Simulation summary

Na₃LiH₄ in No. 221 by PET-MAD-S 1.6+D3(BJ) (machine-learned potential) (remark: doubtful: the cell and its end members may not have kept one structure) → mixing enthalpy with respect to Fm3̄m NaH and Fm3̄m LiH 42.99 meV/atom